Calculated properties

Sc2ZrRu2 (Cmmm)
functional: DFT (r2SCAN)
ΔE$_{f}$: -0.52 eV atom⁻¹